We ran r2SCAN on the (0001) surface of CdNiMn2O6 in R3 and found that its surface energy is 0.76 J/m2. When the (210) surface plane of Zn<sub>2</sub>SiO<sub>4</sub>-III is calculated with r2SCAN+rVV10, the surface energy is 0.97 J/m2. We ran r2SCAN on the (001) surface plane of monoclinic strontium molybdenum oxide SrMo<sub>2</sub>O<sub>7</sub> in P2<sub>1</sub>/c and found that its surface energy is 0.16 J/m2. When the (001) surface plane of monoclinic scandium zirconium nitride Sc<sub>3</sub>ZrN<sub>3</sub> in Cm is calculated with r2SCAN, the surface energy is 1.74 J/m2. When the (111) surface of Cs2AuH2I in P4/mmm is calculated with r2SCAN+rVV10, the surface energy is 0.23 J/m2. When the (110) surface plane of tetragonal yttrium zirconium nitride YZr<sub>2</sub>N<sub>3</sub> in I4/mmm is calculated with r2SCAN, the surface energy is 1.29 J/m2. We ran PBEsol on the (111) surface plane of monoclinic niobium phosphide NbP<sub>2</sub> in C2/m and found that its surface energy is 1.64 J/m2. We ran r2SCAN on the (001) surface of CaSiN2 in Pbca and found that its surface energy is 1.52 J/m2. We ran r2SCAN on the (001) surface of HfTa2O6 in P42/mnm and found that its surface energy is 1.20 J/m2. When the (102) surface plane of tetragonal copper zinc aluminum selenide CuZn<sub>2</sub>AlSe<sub>4</sub> in I-42m is calculated with r2SCAN, the surface energy is 0.49 J/m2. We ran r2SCAN on the (0001) surface plane of rhombohedral LiBeSc<sub>2</sub>Ti<sub>4</sub>N<sub>7</sub> in R3m and found that its surface energy is 1.11 J/m2. When the (211) surface plane of cubic actinium silicide Ac<sub>4</sub>Si<sub>3</sub> in I-43d is calculated with r2SCAN, the surface energy is 0.88 J/m2. When the (110) surface of Cs2TlInAs2 in Ibam is calculated with r2SCAN+rVV10 (remark: perhaps lowered by a distortion), the surface energy is 0.27 J/m2. When the (02-21) surface plane of trigonal ordered ZnZr<sub>0.75</sub>Ti<sub>0.25</sub>N<sub>2</sub> in P3m1 is calculated with PBEsol, the surface energy is 1.36 J/m2. We ran r2SCAN on the (011) surface plane of monoclinic K<sub>4</sub>ZnSeS<sub>2</sub> in P2<sub>1</sub> and found that its surface energy is 0.23 J/m2. We ran r2SCAN+rVV10 on the (111) surface of Ga3OBr5 in P-1 and found that its surface energy is 0.18 J/m2. When the (11-2) surface plane of monoclinic rubidium vanadium chloride RbVCl<sub>6</sub> in C2/c is calculated with r2SCAN+rVV10 (remark: may be polar), the surface energy is 0.23 J/m2. When the (10-11) surface plane of hexagonal vanadium cobalt beryllium boride V<sub>3</sub>CoBe<sub>3</sub>B<sub>2</sub> in P-62m (spin-paired calculation) is calculated with r2SCAN, the surface energy is 3.39 J/m2. When the (321) surface plane of cubic intermetallic NbRu<sub>4</sub>Ga<sub>3</sub> in Im-3m is calculated with r2SCAN, the surface energy is 2.39 J/m2. When the (111) surface plane of tetragonal RbBaYWO<sub>6</sub> in P4/nmm is calculated with r2SCAN, the surface energy is 1.07 J/m2. When the (02-21) surface plane of rhombohedral sodium magnesium manganese fluoride Na<sub>2</sub>MgMnF<sub>6</sub> in R3 is calculated with r2SCAN+U, the surface energy is 0.74 J/m2. When the (01-13) surface plane of trigonal lithium titanium oxide Li<sub>2</sub>Ti<sub>4</sub>O<sub>9</sub> in P-3c1 is calculated with r2SCAN, the surface energy is 1.14 J/m2. When the (20-1) surface plane of monoclinic lutetium copper tantalum oxide LuCu<sub>6</sub>Ta<sub>7</sub>O<sub>22</sub> in C2 is calculated with r2SCAN+U (remark: perhaps lowered by a distortion), the surface energy is 1.04 J/m2. When the (010) surface plane of orthorhombic magnesium fluoride MgF<sub>2</sub> in Pbcn is calculated with r2SCAN, the surface energy is 0.89 J/m2. We ran r2SCAN+rVV10 on the (100) surface of Th4GeTeSe2 in P4/mmm and found that its surface energy is 0.83 J/m2. When the (100) surface plane of monoclinic intermetallic Ni<sub>3</sub>Rh<sub>8</sub> in C2/m is calculated with r2SCAN, the surface energy is 2.58 J/m2. We ran r2SCAN+rVV10 on the (010) surface plane of orthorhombic K<sub>2</sub>NaAgAl<sub>4</sub>S<sub>8</sub> in P2<sub>1</sub>2<sub>1</sub>2<sub>1</sub> (remark: perhaps lowered by a distortion) and found that its surface energy is 0.67 J/m2. When the (100) surface plane of cubic yttrium indium sulfide Y<sub>4</sub>InS<sub>3</sub> in Pm-3m is calculated with r2SCAN, the surface energy is 0.66 J/m2. We ran r2SCAN+rVV10 on the (110) surface plane of monoclinic NOF<sub>3</sub> in P2<sub>1</sub>/c and found that its surface energy is 0.09 J/m2. We ran r2SCAN on the (210) surface plane of cubic radium lead titanium oxide Ra<sub>2</sub>PbTiO<sub>6</sub> in Fm-3m (remark: perhaps lowered by a distortion) and found that its surface energy is 0.91 J/m2. We ran r2SCAN on the (310) surface of SiTe2 in Ibam and found that its surface energy is 0.05 J/m2. When the (113) surface plane of CeMg2Si2-type BaPd<sub>2</sub>As<sub>2</sub> is calculated with r2SCAN, the surface energy is 0.71 J/m2.